SevenNet-0 (machine-learned potential) gives rhombohedral NaLiNb$_{2}$O$_{6}$ (space group R3) (-1.5% uniaxial strain along [0001]) an E$_{strained}$ − E$_{unstrained}$ of 1.232 meV atom⁻¹ and a stress along the uniaxial loading direction (positive for tension) of -2.162 GPa. PBE gives rhombohedral manganese(II) oxide (space group R$\bar{3}$m) a unit-cell parameter a of 3.183 Å, a lattice parameter c of 7.454 Å, a crystallographic density D$_{x}$ of 5.402 g/cc and a mean nearest-neighbour (NN) spacing of 2.218 Å. Experiment gives MnO (R-3m) a = 4.45 Å (NaCl type, rhombohedrally distorted). Experiment gives MnO (Fm-3m) a density of 5.39 g/cm³ (single crystal, 298 K). PBE predicts that orthorhombic ZrTaC$_{2}$ (space group Pmm2) (+0.5% biaxial strain in the (010) plane) has a maximum distance from Ta to its first-shell neighbors of 2.293 Å and an out-of-plane strain ε$_{⊥}$ for the (010) orientation of -0.268 %. r2SCAN gives trigonal SnSi$_{7}$ (space group P3m1) (+1% biaxial strain in the (0001) plane) a unit-cell parameter a of 3.969 Å, a lattice parameter c of 12.95 Å, a crystallographic density D$_{x}$ of 2.964 g/cc, a mean nearest-neighbour (NN) spacing of 2.389 Å, a minimum distance from Si to its nearest neighbors of 2.355 Å and a maximum distance from Si to its first-shell neighbors of 2.591 Å. r2SCAN predicts that triclinic silver orthovanadate (space group P$\bar{1}$) (+1% biaxial strain in the (001) plane) has an electron effective mass m* of 1.45 m_e. r2SCAN predicts that Ti2TaPd3Ge3 (space group Amm2) (-1.5% biaxial strain in the (100) plane) has a unit-cell parameter a of 3.825 Å, a b of 11.17 Å, a lattice parameter c of 6.492 Å, a crystallographic density D$_{x}$ of 9.743 g/cc, a mean nearest-neighbour (NN) spacing of 2.528 Å and a minimum distance from Pd to its nearest neighbors of 2.423 Å. MACE-MPA-0 (machine-learned potential) predicts that ε-iron has a polycrystalline shear modulus in the Voigt-Reuss-Hill approximation of 89.56 GPa, a modulus of elasticity (Hill average) of 234.2 GPa and an energy relative to the body-centred cubic (bcc) structure of 113.2 meV atom⁻¹. Experimentally, Fe (Im-3m) has a shear modulus of 82 GPa (polycrystal, electrolytic). Experimentally, Fe (ferrite (bcc), Im-3m) has a Young's modulus of 211 GPa (293 K, dynamic technique). MACE-MPA-0 (machine-learned potential) predicts that tetragonal Ba$_{2}$ScBiO$_{6}$ (space group P4/mmm) has a polycrystalline shear modulus in the Voigt-Reuss-Hill approximation of 66.68 GPa, a modulus of elasticity (Hill average) of 165.5 GPa, an elastic constant C$_{11}$ of 216.9 GPa, an elastic constant C$_{12}$ of 47.17 GPa, an elastic constant C$_{13}$ of 53.38 GPa and an elastic constant C$_{33}$ of 217.7 GPa. PBE predicts that rhombohedral K$_{2}$ClBr (space group R$\bar{3}$m) (remark: without LO-TO splitting) has a highest-frequency Γ mode without LO–TO splitting of 144 cm⁻¹. PBEsol predicts that trigonal Cu$_{2}$AgSn$_{2}$ (space group P3m1) has a volume of 18 Å3/atom. PBEsol gives cubic NiCu$_{2}$ (space group Fm$\bar{3}$m) a unit-cell parameter a of 5.393 Å, a crystallographic density D$_{x}$ of 7.867 g/cc and a mean nearest-neighbour (NN) spacing of 2.335 Å. PBE predicts that orthorhombic AgCu$_{3}$Ni$_{2}$Sn$_{2}$ (space group Amm2) (at 12 GPa) has a maximum distance from Cu to its first-shell neighbors of 2.831 Å and a volume change of -7.911 %. PET-OMat-S (machine-learned potential) predicts that rhombohedral La$_{4}$Se$_{3}$ (space group R$\bar{3}$m) (remark: without LO-TO splitting) has a highest-frequency Γ mode without LO–TO splitting of 177 cm⁻¹. AM05 gives rhombohedral scandium aluminate (space group R$\bar{3}$c) (at 20 GPa) (remark: doubtful: the differences between the cells may be largely numerical noise or rounding) an electron effective mass m* of 2.00 m_e. PET-OMat-S (machine-learned potential) gives ScGaB2N4 (space group P-42m) a minimum optical phonon frequency ω$_{min}$ at the Γ point (imaginary modes negative) of 190.9 cm⁻¹. PBE predicts that monoclinic Pb$_{4}$GeSe$_{3}$Te$_{2}$ (space group Cm) has an incompressibility of 31 GPa. Stillinger-Weber (force field) predicts that tetragonal Hg$_{5}$S$_{4}$Te (space group I$\bar{4}$m2) (+1% biaxial strain in the (100) plane) has an E$_{strained}$ − E$_{unstrained}$ of 1.390 meV atom⁻¹ and a direction-averaged in-plane stress σ$_{ip}$ (positive for tension) of 0.830 GPa. PBE gives tetragonal Cs$_{2}$BrI (space group P4/mmm) a polycrystalline shear modulus in the Voigt-Reuss-Hill approximation of 5.64 GPa, a modulus of elasticity (Hill average) of 14.44 GPa, an elastic constant C$_{11}$ of 23.87 GPa, an elastic constant C$_{12}$ of 4.27 GPa and an elastic constant C$_{13}$ of 4.55 GPa. rev-vdW-DF2 predicts that monoclinic TiPS$_{3}$ (space group C2/m) has a formation energy from the elements of -0.8 eV/atom. SevenNet-l3i5 (machine-learned potential) predicts that rhombohedral CoNi$_{4}$Si$_{10}$ (space group R$\bar{3}$m) (at 9 GPa) has a volume of 13 Å3/atom. PBE predicts that tetragonal NaCuSe (space group P4/nmm) (remark: without LO-TO splitting) has a highest-frequency Γ mode without LO–TO splitting of 173 cm⁻¹. HSE06@PBE predicts that rhombohedral Li$_{2}$TaNbO$_{6}$ (space group R3) (+1.12% shear strain between [11-20] and [0001]) has a theoretical electronic band gap of 5.4 eV. PBEsol gives trigonal ditungsten nitride (space group P$\bar{3}$m1) a volume of 12 Å3/atom. r2SCAN+D3(BJ)-ATM gives orthorhombic SrHgPI (space group Pmm2) a volume of 34 Å3/atom.